Calculated properties

At the r²SCAN on HSE06 geometries level, a complex of a silicon dopant on an indium site and a molybdenum dopant on an indium site in bixbyite indium oxide (space group Ia-3) (charge +2, spin 1, on the In site with 6 O at a mean 2.19 Å and the In site with 6 O at a mean 2.19 Å, about C1 symmetry, nucleus: Mo with 6 O at 1.92 to 2.27 Å, part of the defect and with the most spin) (remark: not checked against measurements) shows a ⁹⁵Mo quadrupolar coupling constant CQ of 6.60 MHz. According to PBEsol on HSE06 geometries, a molybdenum dopant on a gallium site in monoclinic gallium oxide (charge +1, spin 1, on the Ga site with 6 O at a mean 2.00 Å, about C1 symmetry, nucleus: Mo with 6 O at 1.94 to 2.11 Å, part of the defect and with the most spin) (remark: not checked against measurements) has a ⁹⁵Mo quadrupolar coupling constant CQ of 6.49 MHz. According to HSE06, Mo on Zr's site in monoclinic ZrO2 (space group P21/c) (charge 0, spin 1, about C1 symmetry, nucleus: Mo with 7 O at 2.02 to 2.21 Å, part of the defect and with the most spin) (remark: not checked against measurements) has a ⁹⁵Mo quadrupolar coupling constant CQ of -4.13 MHz and a η of 0.87.